DFT results

When a Si atom (bonded to 5 O at 1.61 to 1.82 Å; 0.3 Å into the amorphous HfO2 from the SiO2/HfO2 interface nearest the channel's lower face) in a stack of La-doped HfO2/SiO2 on Si(001) is calculated with r2SCAN ΔSCF on HSE06 geometries (remark: atoms' shifts narrowly missed their lab check; one small model of the interface; the frozen core made Si's shifts 12% too large in test molecules; includes this model's interface dipole), the silicon 2p binding energy minus its average over the interior of the Si layer is 4.09 eV.

When the reaction Co(Cp)* + H* → Co* + CpH* on Al/Co-terminated CoAl(110) is calculated with rev-vdW-DF2 (remark: the saddle is only one stage's, and another may be higher; the barrier may be too low, as DFT didn't follow the whole path; DFT didn't follow the whole path), the Co–C distance in the transition state, breaking bond is 2.88 Å, the carbon-hydrogen distance in the activated complex (bond being formed) is 1.11 Å, the magnitude of the TS imaginary frequency with the slab atoms held fixed is 28 1/cm, the total net Bader charge of the adsorbed species in the TS geometry is -0.84 e and the zero-point energy contribution to the forward activation barrier is 0.00 eV.

We ran HSE06-D3(BJ)//r2SCAN+rVV10 on the reaction NH2* + H* → NH* + H2(g) (elimination from an adsorbed fragment; the group's H leaves with the other site's H, and its N atom bonds to that site) at two bonded surface atoms (Ga-NH2 and N-H) on otherwise clean GaN(10-10) (1.32 nm² cell) (remark: not checked against measurements) and found that its energy of reaction to the separated products is 3.98 eV.

When Al6Re (Cmcm) ((111) top surface, current in that plane and perpendicular to [1-10], single crystal with fully diffuse surfaces) is calculated with r2SCAN + a Boltzmann size-effect model (remark: not checked against measurements; its bulk resistivity comes from a calculation that missed its lab check), the resistivity of a 5 nm wide square wire at 295 K is 94.3 μΩ·cm, the resistivity of a 10 nm wide square wire at 295 K is 69.7 μΩ·cm and the resistivity of a 20 nm wide square wire at 295 K is 57.3 μΩ·cm.

We ran CCSD(T)//ωB97X-D3(BJ) on gaseous Ir(O2CH)2 (name: bis(formato)iridium) (remark: not checked against measurements) and found that its vertical ionisation energy (VIE) is 8.85 eV, its ionization energy (adiabatic) is 8.77 eV and its electron affinity at the fixed neutral geometry is 1.49 eV.

We ran optB86b-vdW on a bilayer of WSSe (S-W-Se from the bottom) on WSe2 sliding from AbA BcB to AbA CaC stacking (sites lettered from the bottom, anions in capitals, strained to a common lattice) (remark: not checked against measurements) and found that its unit-cell parameter is 3.262 Å, its change in the electrostatic potential jump, upper minus lower vacuum is 121.5 mV and its 2D ferroelectric polarization (half the magnitude of the out-of-plane dipole change per area on switching) is 0.538 pC/m.

When the reaction SbFBr(g) + e⁻ → SbBr⁺(g) + F⁻(g) + e⁻ is calculated with B2GP-PLYP-D3(BJ)//ωB97X-D3(BJ) (remark: not checked against measurements), the 0 K thermochemical threshold energy is 9.10 eV.

We ran rev-vdW-DF2//r2SCAN+rVV10 on O3 on clean Si0.5Ge0.5(100)-p(2×2) with buckled dimers (coverage 0.82 per nm², reacted: split into 3 × O (on Si), 2 O-O bonds opened) (remark: the same calculation in r2SCAN+rVV10 missed its lab check; one random arrangement of the alloy; other products may be lower) and found that its ΔE_ads, reactive, from the gas phase (exothermic < 0) is -12.09 eV.

We ran DFT (r2SCAN) on an O atom (bonded to 2 Ga and 1 Zn; 3.21 Å from the defect) at an O vacancy holding one H (charge +1; as H on metal; the missing O was bonded to 1 In and 2 Zn; nearest metals Zn at 1.8 Å, Zn at 1.9 Å, In at 2.8 Å, Zn at 2.8 Å and Zn at 3.3 Å) in amorphous In-Ga-Zn oxide (In:Ga:Zn = 1:1:2) (remark: not checked against measurements; a learned potential made the glass; without the cell's charged background, about 0.2 eV higher per unit of positive charge; with the core hole its sign may differ) and found that its O 1s binding energy shift in the initial-state approximation, relative to the O mean in the pristine film is 0.14 eV and its O 1s BE shift (initial state only, same atom, defective minus pristine) is -0.11 eV.

When the reaction SiCl(CH3)3* → SiCl(CH3)2* + CH3* on Mo(110) is calculated with harmonic transition-state theory on RPBE//rev-vdW-DF2 (remark: the path may rise further; only an estimate, as no saddle converged; a reactant or product has no intact minimum; further bonds break past the saddle), the log10 of the reactive sticking probability at 300 °C is -13.1.

We ran r2SCAN+rVV10 on HfI4 adsorbed on Ru(0001)-(2×2)-O with 0.25 ML O in hcp hollows (coverage 0.99 per nm², intact) (remark: partly dissociated, with a bond stretched by over 18%; a bond of the surface opens) and found that its shortest Hf-Ru bond length between adsorbate and surface is 3.07 Å, its shortest I-Ru bond length between adsorbate and surface is 2.75 Å, its shortest Hf-O bond length between adsorbate and surface is 1.92 Å and its maximum change in Hf–I bond length upon adsorption is 0.489 Å.

We ran RPBE on rescaled rev-vdW-DF2 geometries on tantalum replacing one host atom in the outermost plane of the copper (100) surface (remark: the same calculation in rev-vdW-DF2 missed its lab check on pure metals) and found that its energy to replace one copper atom with tantalum using the elemental solids as reservoirs is 2.11 eV and its energy of segregation from the corresponding site 5.4 Å deep to this site (negative if favorable) is 1.04 eV.